DFT results

Within r²SCAN, a neutral Cl interstitial in Rb2SnBr3Cl3 (Fmm2) (36-atom cell) is found to have a largest atomic shift in the host crystal of 0.494 Å.
Within LDA, the (0 0 1) surface of FeB-type LaSi (Pnma) (11.9 Å film) is found to have a surface energy per unit area of 1.3 J/m².